Calculated properties

Crystal & System & Method & Remark & Result \\
\hline
silylated alpha-cristobalite SiO2 (101) surface, 2.4 O-SiMe3 and 2.4 OH per square nanometer & etch step (*O)Si(CH3)3 + H2O(g) → *OH + Si(CH3)3(OH)(g) (H2O breaking the last Si-O back bond), surface unit cell of 1.63 nm² & rev-vdW-DF2//r²SCAN+rVV10 & r2SCAN+rVV10 missed its lab check on barriers; a higher saddle may lie on the way & activation energy from the adsorbed state 1.71 eV; TS energy relative to separated reactants 0.94 eV; reverse activation energy from the adsorbed products 1.77 eV \\
(2×1)-reconstructed Si(100) carrying one Br on every dimer atom & etch step (*Si)2(*SiBr)SiBr + Br2(g) → (*Si)(*SiBr)SiBr2 + *SiBr (Br2 breaking the Si-Si back bond), surface unit cell of 1.18 nm² & RPBE//r²SCAN+rVV10 & r2SCAN+rVV10 missed its lab check on barriers; a lower path may exist & activation energy from the adsorbed state 3.06 eV; TS energy relative to separated reactants 3.20 eV; reverse barrier 1.55 eV; Ea,overall (largest rise from any state to a later one) 3.20 eV \\